Calculated properties

Formula; Symmetry; Functional; Elastic tensor component C11 [GPa]; Elastic tensor component C12 [GPa]; Elastic tensor component C13 [GPa]; Elastic tensor component C22 [GPa]; Elastic tensor component C23 [GPa]; Elastic tensor component C33 [GPa]
Ag5Bi; Cmmm; r2SCAN; 104; 75.6; 78.3; 97.8; 75.7; 103